Calculated properties

## In₇PAs₆ (space group R3m, #160)
SevenNet-0+D3(BJ) (machine-learned potential) results
formation energy from the elements: -0.17 eV/atom

## AuCuSc2Te4 (space group I-42m)
GGA-PBEsol results
remark: doubtful
⟨ε_∞⟩: 11.40
n_avg (long-wavelength limit, mean over directions): 3.377